First-principles data

Formula; Space group; System; Method; Remark; Result; experiment
U3Pd2Ga9; Immm; -; r2SCAN; -; formation energy from the elements -0.5 eV per atom; -
CaVF6; Fm-3m; element: K; r²SCAN+U; -; "average K binding energy at interstitial sites 3.79 eV per atom; average K intercalation voltage 3.79 V; volume expansion upon K insertion 5.8 %; ΔE vs. competing phases (K-filled host) 39 meV per atom; absolute value of the volume change per inserted potassium atom 8.0 Å^3"; -
LiCoCrO3; C2/m; -; r²SCAN+U; -; "ρ 5.10 g/cc; E_hull (compound itself excluded from the hull) 22 meV per atom"; -
NaPrTe2; Fd-3m; -; PBE; 4f moments left out; net magnetic moment μ 0.0 μB/atom; -
LuOF; F-43m; -; DD-r²SCANH with spin-orbit coupling; -; computed band gap 8.8 eV; -
TaNBr2; P21/m; -; HSE06; -; "computed lowest direct bandgap 2.79 eV; ρ 4.24 g/cc; E_hull (compound itself excluded from the hull) 7 meV per atom"; -
Tl2HgO2; Cmce; -; rev-vdW-DF2; -; "ρ 9.46 g/cc; E_hull (compound itself excluded from the hull) 82 meV per atom"; -
Ag3Au2In5Se10; Cm; -; HSE06; -; computed lowest direct bandgap 1.42 eV; -
TiTaCo4Ge2; P4/mmm; -; r2SCAN; -; formation energy from the elements -0.4 eV per atom; -
ordered Rb0.5Na0.5BeSb; P-3m1; -; r2SCAN; -; net magnetic moment μ 0.0 μB/atom; -
ZrTaOs2; Pm-3m; -; r2SCAN; -; net magnetic moment μ 0.0 μB/atom; -
ordered Ba0.5Sr0.5O2; P4/mmm; -; r²SCAN+rVV10; -; net magnetic moment μ 0.0 μB/atom; -
B20 NiSi; P213; -; PBE; -; "ρ 6.25 g/cc; E_hull (compound itself excluded from the hull) 101 meV per atom; cohesive energy (E_coh) 5.06 eV per atom; total density of states (TDOS) at E_F 0.33 per eV per atom"; NiSi (Pnma): density = 5.93 g/cm³
ordered OsTe1.5Se0.5; R-3; -; r2SCAN; -; "shear elastic modulus 96.3 GPa; E 236 GPa"; -
CsHg2Cl3; P4/mmm; -; r²SCAN+rVV10; -; net magnetic moment μ 0.0 μB/atom; -
K2Cu2GeS4; P2/c; -; r²SCAN+rVV10; -; net magnetic moment μ 0.0 μB/atom; -